DFT results

According to r2SCAN, ScAl2Ga2N5 (space group R3m) has an energy of formation of -1.21 eV/atom.

At the PET-OMAD-S (machine-learned potential) level, monoclinic AgCa₂CuS₄ (space group C2/m, #12) shows an energy of formation of -1.07 eV/atom.

At the PBEsol level, tetragonal Cd₂La₃ (space group I4/mmm, #139) shows an energy of formation of -0.24 eV/atom.

At the PBEsol level, orthorhombic AlB₂InP₄ (space group Pmm2, #25) shows an energy of formation of -0.10 eV/atom.

At the PET-OMAD-S (machine-learned potential) level, TaAl2 (space group P4/nmm) shows an energy of formation of 0.21 eV/atom.

At the HSE06 level, trigonal Al₄Cu₂IrPt (space group P3m1, #156) shows an energy of formation of -0.71 eV/atom.

At the r2SCAN level, cubic InMgY₂ (space group Fm3̄m, #225) shows an energy of formation of -0.44 eV/atom.

According to LDA, TiSi3Ge4 (space group Pm) (remark: doubtful: it includes the strain energy of another functional's geometry) has an energy of formation of 0.12 eV/atom.

At the SevenNet-l3i5 (machine-learned potential) level, tetragonal AlGe₂Sb (space group I4̄2d, #122) shows an energy of formation of 0.02 eV/atom.

According to r2SCAN, orthorhombic F₂TeTh (space group Pmmn, #59) has an energy of formation of -3.29 eV/atom.

At the r2SCAN level, trigonal AuLaMgSb₂ (space group P3m1, #156) shows an energy of formation of -0.84 eV/atom.

At the LDA level, orthorhombic HSe₂Y (space group Pmn2₁, #31) shows an energy of formation of -1.23 eV/atom.

At the PET-OMat-S+D3(BJ) (machine-learned potential) level, monoclinic Hf₂S₂Se₄Sn (space group C2, #5) shows an energy of formation of -1.06 eV/atom.

According to LDA, monoclinic MoNi₂Pt₂ (space group C2/m, #12) (remark: doubtful: it includes the strain energy of another functional's geometry) has an energy of formation of -0.23 eV/atom.

At the r2SCAN level, tetragonal AuCl₆Cs₂Cu (space group I4/mmm, #139) shows an energy of formation of -1.34 eV/atom.

At the PET-OMat-S (machine-learned potential) level, monoclinic As₄Ca₂SrTl₂ (space group C2/m, #12) shows an energy of formation of -0.61 eV/atom.